First-principles data

Compound  Space group  Theory  Cell volume per atom [A^3/atom]
Ba4Pb2Ga3Ta3O18  Imm2  DFT-r2SCAN  12.9
Ti$_{5}$Ba$_{6}$OS$_{15}$  C222$_{1}$, No. 20  DFT-r2SCAN  23.5
IrCo$_{3}$Mn$_{2}$Si$_{2}$  P-4m2, No. 115  DFT-r2SCAN  11.6
Na2BiSbO6  P21/c  DFT-r2SCAN  12.1
Al$_{5}$Cu$_{2}$Ni$_{3}$  P4/mmm, No. 123  DFT-r2SCAN  12.2
In$_{5}$NaSe$_{8}$  F-43m, No. 216  r2SCAN+rVV10  26.7
Pt$_{8}$NiTi$_{8}$Ge$_{8}$  F-43m, No. 216  DFT-r2SCAN  17.0
Ta$_{3}$TiC$_{4}$  Pm-3m, No. 221  DFT-r2SCAN  10.9
Bi$_{3}$SrTe$_{4}$  Pm-3m, No. 221  r2SCAN+rVV10  34.2
SnAl$_{2}$F$_{8}$  P2/c, No. 13  DFT-r2SCAN  13.2
SbSeBr (antimony selenobromide)  P-3m1, No. 164  r2SCAN+D4  30.3
Sn$_{12}$RbTe$_{12}$I  R-3, No. 148  r2SCAN+rVV10  33.2